Simulation summary

With DFT (r2SCAN), we obtain for a neutral Ni vacancy in NiSi [Pmmn] (32-atom cell) an average outward relaxation of the first-neighbor shell around the defect of -0.034 angstrom and a largest atomic shift in the host crystal of 0.049 angstrom.

Calculations on a neutral oxygen interstitial (Oᵢ) in ordered Mg₂Zr₀.₅Ti₀.₅O₄ [#12] (supercell size: 28 atoms) with WC yield a computed largest energy gap near the Fermi level of 2.806 eV and a computed energy gap between occupied and unoccupied states of 2.806 eV.

With PET-OMat-S (machine-learned potential), we obtain for the (100) surface of Pd2Au3 [C2/m] (4.0 Å film) a surface energy per unit area of 1.1 J/m^2.

Calculations on the (110) face of calcium oxide (3.4 Å thick) with DFT-PBE yield a computed direct gap E_g,dir of 2.318 eV. When bulk CaO (NaCl structure, Fm-3m) is measured, the smallest direct gap is 6.88 eV (2 K, at X).

Calculations on the (112̄0) face of CuNiRu₂ [#166] (6.5 Å thick) with DFT-PBEsol yield a mean nearest-neighbor separation of 2.468 angstrom, a film thickness (nucleus to nucleus) of 5.035 angstrom and a separation of the closest pair of atoms of 2.427 angstrom.

With DFT-PBE, we obtain for the (010) face of Ge₂IrPt [#26] (6.3 Å thick) a work function of 4.7 eV.

Calculations on the (112̄0) face of AsBrCd₂ [#156] (8.9 Å thick) with DFT-PBEsol yield an electron affinity of 4.4 eV.

Calculations on YSc4GaN6 [P2/m] with DFT-PBEsol yield a unit-cell edge length a of 5.522 angstrom, a unit cell dimension b of 3.187 angstrom, a unit-cell parameter c of 7.842 angstrom and a lattice angle β of the conventional cell of 91.05 degrees.